amorphous indium zinc oxide with an atomic In:Zn ratio of 2:1, In atom (with a share of the trapped electrons; neighbours O at 2.11, 2.25, 2.31 and 2.43 Å; nearest metal In at 2.78 Å; 1.88 Å from the defect) at an O vacancy (charge 0; the missing O was bonded to 3 In; nearest metals In at 1.9 Å, In at 2.0 Å, In at 2.5 Å, Zn at 3.0 Å and Zn at 3.1 Å)
functional: r2SCAN
remark: such values missed their lab check, which had only other elements; a learned potential made the glass
nuclear quadrupole interaction constant C_Q(¹¹⁵In): -269 MHz
asymmetry ηQ of the quadrupole coupling tensor: 0.61